| Crystal | Space group | Functional | L* (CIELAB colour) | CIELAB a* | CIELAB b* | C* value in CIELAB color space |
|---|---|---|---|---|---|---|
| YScPd2Al4 | Amm2 | r2SCAN meta-GGA | 79 | -1 | 4 | 5 |
| Y2Rh5SiB2 | P4/mbm | r2SCAN meta-GGA | 74 | -1 | 3 | 3 |
| Ti2VAlC | P4/mmm | r2SCAN meta-GGA | 78 | -3 | -1 | 4 |
| Y8AuSe4S3 | R-3m | r2SCAN meta-GGA | 71 | 2 | 11 | 12 |
| HfIrPdGa | I-4m2 | r2SCAN meta-GGA | 78 | 1 | 0.00 | 1 |
| Mg5Pt6Ge | Cmmm | r2SCAN meta-GGA | 79 | 4 | 0.00 | 4 |
| CaYS2 | P4/mmm | r2SCAN meta-GGA | 55 | 36 | 57 | 68 |
| TiCrMnIr | F-43m | r2SCAN meta-GGA | 81 | -2 | 3 | 4 |
| TiNb3Al2C2 | P3m1 | r2SCAN meta-GGA | 72 | 3 | -2 | 4 |
| AgPdSnSe4 | Imma | r2SCAN meta-GGA | 65 | 4 | 2 | 4 |
| InGa4Sn | P6/mmm | r2SCAN meta-GGA | 90 | 0.00 | -3 | 3 |
| MgTiRh2 | P4/mmm | r2SCAN meta-GGA | 75 | 2 | 1 | 2 |
| SrIrZn2 | Cmcm | r2SCAN meta-GGA | 80 | -2 | 3 | 3 |
| CrMn2Ni | P4/mmm | r2SCAN meta-GGA | 72 | 3 | -2 | 4 |
| Ba2PdAu3Sn4 | P-4m2 | r2SCAN meta-GGA | 77 | 2 | 5 | 5 |
| Sc6Bi5Sb | C2/m | r2SCAN+rVV10 | 74 | 1 | -1 | 1 |
| CaLaY2 | R3m | r2SCAN meta-GGA | 81 | -1 | -2 | 2 |
| ScTiAs2 | R-3m | r2SCAN meta-GGA | 70 | 1 | -2 | 2 |
| Sc6Pd5Ge | P2/m | r2SCAN meta-GGA | 68 | 11 | 17 | 20 |
| Co3RhSe8 | C2/m | r2SCAN+rVV10 | 76 | 0.00 | 0.00 | 0.00 |
| La3RhC4 | C2/m | r2SCAN meta-GGA | 70 | 7 | 8 | 11 |
| Mg4In10Ga | I4/m | r2SCAN meta-GGA | 92 | 0.00 | 3 | 3 |
| Ti2CO | I4_1/amd | r2SCAN meta-GGA | 75 | 5 | 25 | 26 |
| LaIr2Zn2 | P4/mmm | r2SCAN meta-GGA | 82 | -1 | 10 | 10 |
| Zr5Si3N | P6_3/mcm | r2SCAN meta-GGA | 75 | 1 | 0.00 | 1 |
| calcium monosilicide | Cmcm | r2SCAN meta-GGA | 69 | -2 | -5 | 5 |
| Ca2Sn3Bi3 | P-62m | r2SCAN+rVV10 | 84 | -3 | 0.00 | 3 |
| Mg2Cu2Au3 | Cmmm | r2SCAN meta-GGA | 89 | 2 | 4 | 5 |
| SrPd2In2 | I4/mmm | r2SCAN meta-GGA | 86 | 0.00 | 20 | 20 |
| Ti2NiZn3 | P6/mmm | r2SCAN meta-GGA | 80 | -1 | 4 | 4 |
| Ti2Nb6Mo | P-1 | r2SCAN meta-GGA | 79 | 1 | 1 | 2 |
| BiTiS2 | R-3m | r2SCAN meta-GGA | 72 | -1 | 0.00 | 1 |